Computed values

At the r2SCAN level, Hf4ReOs3 in Im-3m shows a V/N of 17.1 Å3/atom.

According to r2SCAN, B7AsO12 in P213 has a calculated band gap Eg of 6.02 eV.

According to r2SCAN+rVV10, Cd9Te7Se2 in P-4m2 has a V/N of 33.2 Å3/atom.

According to HSE06, Ba18Y11BiMo6O54 in C2/m has a calculated band gap Eg of 0.77 eV.

At the r2SCAN level, Ca4Rh7As6 in Im-3m shows an enthalpy of formation of -0.92 eV atom⁻¹.

At the r2SCAN+rVV10 level, AgTa3V2O13 in R-3c shows a V/N of 12.1 Å3/atom.

At the r2SCAN+rVV10 level, LiTlBaMgMoO4(PO4)2 in P-3 shows a bulk modulus of 62 GPa.

At the r2SCAN level, RhPt2Cu in P4/mmm shows an enthalpy of formation of -0.10 eV atom⁻¹.

At the r2SCAN+rVV10 level, ScInS2 in R-3m shows a V/N of 22.3 Å3/atom.

At the r2SCAN level, Au2Ti8N9 in P-3m1 shows a mass per unit volume of 7.46 g/cm^3, an E_hull (compound itself excluded from the hull) of 89 meV per atom, a crystal binding energy relative to isolated atoms of 6.19 eV atom⁻¹ and a D(EF) of 0.27 per eV per atom.

At the r2SCAN level, Ta6Ni11CuHg2 in P4mm shows a mass per unit volume of 13.19 g/cm^3, a crystal binding energy relative to isolated atoms of 5.40 eV atom⁻¹ and a D(EF) of 0.405 per eV per atom.

According to r2SCAN, Ac2Pd6Si in P4mm has a mass per unit volume of 10.49 g/cm^3, an E_hull (compound itself excluded from the hull) of 29 meV per atom, a crystal binding energy relative to isolated atoms of 4.87 eV atom⁻¹ and a D(EF) of 0.45 per eV per atom.

According to r2SCAN, the (013) surface plane of LiCu5Pt6O12 in P2/m (slab: large) has a H2O adsorption energy (r2SCAN) of -1.38 eV, a NH3 adsorption energy (r2SCAN) of -2.08 eV and an E_ads(H2O) − E_ads(NH3) (r2SCAN) of 0.70 eV.

According to r2SCAN, Ni2PtIrO8 in Cmmm has a rigidity modulus of 85 GPa and a modulus of elasticity of 223 GPa.

At the r2SCAN level, LuCo2Si2 in I4/mmm shows a net spin moment of 0.00 μB/atom.

At the r2SCAN, against HSE06's band edges level, a C-on-N substitution in LiGe2N3 in Cmc21 shows a donor level below the CBM of 3.88 eV, an acceptor transition level of the dopant relative to the valence-band maximum of 1.88 eV and a depth of the defect's deepest level from the nearer band edge of 1.88 eV.

According to RPBE, the (100) surface of MgRuAl2 in Fm-3m has a H adsorption energy (RPBE) of -0.22 eV.

At the r2SCAN+U, scaled to measurement level, SrBeF4 in I41/amd shows a Mn²⁺ emission energy (r2SCAN+U) of 2.64 eV.

At the r2SCAN level, BaPtBi in P-6m2 shows a rigidity modulus of 19 GPa and a modulus of elasticity of 51 GPa.

At the HSE06 level, Sr5O2(AsO4)2 in P4212 shows a V/N of 16.9 Å3/atom.

According to r2SCAN+U, CoGe4O10 in P42/mnm has a calculated band gap Eg of 0.75 eV.

At the r2SCAN+U+rVV10 level, NaNi2AlO6 in P2/m shows a rigidity modulus of 40 GPa and a modulus of elasticity of 101 GPa.

At the r2SCAN+rVV10 level, the (11-21) surface plane of CdTe3 in P-3m1 (remark: perhaps lowered by a distortion) shows a surface energy σ of 0.13 J m⁻².

According to HSE06, K4Ba4Bi4HfSn3O24 in Fmmm has a calculated band gap Eg of 0.73 eV.

According to r2SCAN, the (001) surface plane of Cu2In2Se3S in C2 has a surface energy σ of 0.45 J m⁻².

According to r2SCAN, Ag10Ru(PO4)4F in C2 has an enthalpy of formation of -1.27 eV atom⁻¹.

At the r2SCAN+rVV10 level, MgAl2Se4 in Pc shows a net spin moment of 0.00 μB/atom.

According to r2SCAN, Y3Co13B2 in P6/mmm has a mass per unit volume of 7.60 g/cm^3, an E_hull (compound itself excluded from the hull) of 52 meV per atom, a crystal binding energy relative to isolated atoms of 4.95 eV atom⁻¹ and a D(EF) of 0.91 per eV per atom.

According to r2SCAN, the (114) surface of ZrGa3 in I4/mmm has an electron work function of 4.21 eV.

According to r2SCAN, He at an interstitial site in Hf9N10 in C2/m has a He binding energy (one added atom) of -0.73 eV, a relaxation volume of one He interstitial of 1.7 Å³ and a difference in total cell magnetic moment (with minus without one interstitial He atom) of 0.00 μB.

According to r2SCAN, Ti13C12Bi in P3m1 has an enthalpy of formation of -0.91 eV atom⁻¹.

According to HSE06, PbSm2ZrO7 in P4122 (remark: 4f levels left out) has a calculated band gap Eg of 3.36 eV.